Computed values

rev-vdW-DF2 gives the Ru(CH3CH(CH2)CH3)Cl(CO)3 surface species on the Al/Ru-terminated (110) facet of RuAl (remark: a ligand is bound by another atom than usual) a maximum Ru–C bond distance in the adsorbate of 2.14 Å, a maximum C-C bond length within the adsorbate of 1.54 Å, a Ru–O bond distance in the adsorbate of 2.29 Å, a C–O bond distance in the adsorbate of 1.24 Å and a Ru–Cl bond distance in the adsorbate of 2.60 Å.